Computed values

| formula | case | theory | remark | result |
|---|---|---|---|---|
| amorphous indium-gallium oxide (2:1 In:Ga) | O atom (bonded to 2 In and 1 Ga; 3.42 Å from the defect) at interstitial H (charge -1; as a hydroxyl; nearest metals In at 2.6 Å, In at 2.6 Å, In at 2.8 Å, In at 2.9 Å and In at 3.3 Å) | HSE06 on r2SCAN geometries | such values missed their lab check; a learned potential made the glass; metals trap two of the electrons, and in HSE06 such forms are almost never as stable as charge +1 | ¹⁷O C_Q 6.13 MHz |
| amorphous Ga-Zn oxide (Ga:Zn = 1:1) | O atom (bonded to 2 Ga and 1 Zn at 1.84 to 1.92 Å), defect-free, quenched sample 8 | r²SCAN | such values missed their lab check; a learned potential made the glass | ¹⁷O C_Q 5.74 MHz; EFG asymmetry parameter η 0.71 |